Simulation summary

| crystal | space group | system | expt. | functional | remark | result |
|---|---|---|---|---|---|---|
| SC16 GaAs | - | - | GaAs (zincblende, F-43m): density 5.317 g/cm³ | DFT-PBEsol | doubtful | mass density 5.775 g/cc |
| ZrW₂TaSi₄ | Pm, no. 6 | - | - | AM05 | - | calculated band gap E_g 0.00 eV |
| BaPbTi2O6 | Amm2 | - | - | DFT-PBEsol | - | total (electronic + ionic) dielectric constant 108.9 |
| FeNi4W3O16 | C2 | - | - | PBE+U | - | cell parameter a 9.219 Å; unit-cell edge length b 11.36 Å; c 5.021 Å; lattice angle β of the conventional cell 91.10 ° |
| Zn2CrGe2 | Imm2 | - | - | BLYP | doubtful: it relaxed to a cell whose proportions differ from the given one's by over 8% | near-Fermi-level density of states (DOS, window half-width ≈ 0.2 eV) 0.407 states/eV per atom; spin polarisation in the vicinity of the Fermi level 16.51 %; largest single-site spin moment (m_max) 3.638 μB |
| Ni₅Mg₄Ga | P4/m, no. 83 | - | - | DFT-r2SCAN | - | formation energy per atom -0.18 eV atom⁻¹ |
| TaRu₃ | Pm3̄m, no. 221 | - | - | r2SCAN+rVV10 | - | bulk modulus K 307 GPa |
| Ga₂SeS | - | two-dimensional (2D) nanosheet | - | PET-OMAD-S (machine-learned potential) | - | formation energy per atom -0.60 eV atom⁻¹ |
| Li₂SrGa₂ | I4/mmm, no. 139 | - | - | DFT-PBE | - | lowest zone-centre optic mode frequency (negative when imaginary) 67.69 1/cm |
| W3Mo5N8 | Pmm2 | Pmm2 order with 56% unlike pairs | - | DFT (LDA) | without LO-TO splitting | highest optical phonon frequency at Γ 625 1/cm |
| BaHfS₂ | R3m, no. 160 | - | - | MACE-MPA-0 (machine-learned potential) | - | polycrystalline shear modulus in the Voigt-Reuss-Hill approximation 7.09 GPa; E_VRH 20.31 GPa; elastic stiffness c11 51.43 GPa; elastic stiffness c12 46.53 GPa; elastic stiffness c13 40.56 GPa; elastic stiffness c33 113.0 GPa |
| HfCo₂ | Fd3̄m, no. 227 | in the TiCo₂ lattice | - | WC | - | near-Fermi-level density of states (DOS, window half-width ≈ 0.2 eV) 1.139 states/eV per atom; largest single-site spin moment (m_max) 0.000 μB |
| Cs₂HfI₆ | Fm3̄m, no. 225 | under biaxial strain of +3% in the (110) plane | - | RPBE | - | strain energy E_s 2.047 meV atom⁻¹; average of the two in-plane principal stresses (tension taken as positive) 0.195 GPa |
| TaNbRu2 | I4/mmm | at 2.5 GPa | - | DFT (LDA) | - | near-Fermi-level density of states (DOS, window half-width ≈ 0.2 eV) 1.090 states/eV per atom; Fermi velocity averaged over the Fermi surface 4.124 10⁵ m/s |
| PbHg₄S₅ | Imm2, no. 44 | - | - | DFT (LDA) | - | formation energy per atom -0.45 eV atom⁻¹ |
| Ta3Nb4VN8 | Cm | - | - | DFT-r2SCAN | - | formation energy per atom -1.32 eV atom⁻¹ |
| ZrTiNb2Si4 | Pmm2 | - | - | AM05 | doubtful: it includes the strain energy of another functional's geometry | formation energy per atom -0.54 eV atom⁻¹ |
| LiBrF | I4/mmm, no. 139 | - | - | DFT (LDA) | without LO-TO splitting | highest optical phonon frequency at Γ 492 1/cm |
| K₂WCl₆ | Fm3̄m, no. 225 | - | - | PET-OMAD-S (machine-learned potential) | - | speed of sound (longitudinal, polycrystalline) 2.834 km/s; transverse sound velocity v_t of the polycrystalline aggregate 1.578 km/s; Debye temperature from elastic constants 178.5 K |
| GaScN2 | P3m1 | on the lattice of GaAlN2 | - | optB88-vdW | - | calculated band gap E_g 3.02 eV |
| SrPbTiSnO6 | I-4m2 | - | - | MACE-MPA-0 (machine-learned potential) | - | average volume per atom 13.1 A^3/atom |
| cubic GeTe | - | - | a = 6.01 Å (rocksalt), density 6.19 g/cm³ (β, cubic) | DFT-PBEsol | - | cell parameter a 5.905 Å; mass density 6.461 g/cc; mean NN distance 2.952 Å; shortest center-to-vertex distance in the Ge coordination polyhedron 2.952 Å; largest Ge–ligand distance in the first coordination shell 2.952 Å |
| YNbSe₂Te₂ | P6̄m2, no. 187 | - | - | r2SCAN+D3(BJ) | - | cell parameter a 3.909 Å; c 12.41 Å; mass density 6.015 g/cc; mean NN distance 2.818 Å; shortest center-to-vertex distance in the Te coordination polyhedron 2.839 Å; largest Te–ligand distance in the first coordination shell 2.839 Å |
| alpha-AlAsO₄ | - | - | - | HSE06@PBE | - | calculated band gap E_g 5.89 eV |
| Ge5Si | I-4m2 | - | - | MACE-MPA-0 (machine-learned potential) | - | formation energy per atom 0.01 eV atom⁻¹ |
| trigonal Se | P3121 | - | - | PBE+SOC | - | lowest zone-centre optic mode frequency (negative when imaginary) 85.51 1/cm |
| Ga₂InAl₂N₅ | R3m, no. 160 | under biaxial strain of -1% in the (0001) plane | - | SevenNet-l3i5 (machine-learned potential) | - | average volume per atom 9.7 A^3/atom |
| LiMnF₄ | Pbcn, no. 60 | - | - | PBE+U | - | formation energy per atom -2.94 eV atom⁻¹ |
| HfSiC₂ | P6₃mc, no. 186 | under 10 GPa | - | DFT-PBEsol | doubtful | total (electronic + ionic) dielectric constant 19.1 |
| RuOS | Cmmm, no. 65 | - | - | MS2 | - | calculated band gap E_g 0.00 eV |
| Ta₄SeTe | - | two-dimensional (2D) nanosheet, ε_yy = +2.25%, other strain components zero, y in-plane and ⊥ shortest lattice vector | - | PET-OMAD-S (machine-learned potential) | - | strain energy E_s 6.521 meV atom⁻¹; σ_2D (uniaxial, tensile positive) 4.788 N/m |
| Hf₃Ti₂Ga₃ | P6₃/mcm, no. 193 | under biaxial strain of +0.8% in the (0001) plane | - | DFT-r2SCAN | doubtful | near-Fermi-level density of states (DOS, window half-width ≈ 0.4 eV) 0.655 states/eV per atom; spin polarisation in the vicinity of the Fermi level -9.63 % |